* TiGeTe6 (C2/m): HSE06 with spin-orbit coupling calculated energy gap 0.48 eV
* MgNi$_{12}$Al$_{3}$ (P4/mmm, tetragonal): r2SCAN calculated energy gap 0.00 eV
* LiAg$_{7}$Rh$_{8}$S$_{16}$ (Cm, monoclinic): r²SCANh calculated energy gap 1.58 eV
* Ni$_{5}$O$_{6}$ (C2/m, monoclinic): r²SCAN+U+rVV10 calculated energy gap 0.30 eV